DFT results

Within r2SCAN, an In atom (bonded to 5 O at 2.08 to 2.22 Å) in a-InZnO (In:Zn = 5:1) (defect-free, melt-quenched sample 7) (remark: such values missed their lab check, which had only other elements; a learned potential made the glass) is found to have an indium-115 quadrupolar coupling C_Q of -193 MHz and a η (EFG) of 0.19.